Computed values

compound	symmetry	theory	calculated band gap [eV]
Mg₂BiSbN₄	No. 31	evGW@r2SCAN	1.68